Simulation summary

* Li2RaGeTe4 (I-42m, No. 121): LAK hole mass (harmonic mean over directions) 0.609 m_e
* Gd2Sn2O7 (Fd-3m), Si substituting for Sn, 1 in 8: PBEsol net spin moment of the cell 56 μB, largest spin moment on one atom 6.856 μB
* Mg2Cd2HgSeTe4 (C2, No. 5): r²SCANh theoretical band gap 1.92 eV
* TaMoN (P4/nmm, No. 129): LDA density of states within about 0.4 eV of the Fermi level 0.284 states/eV per atom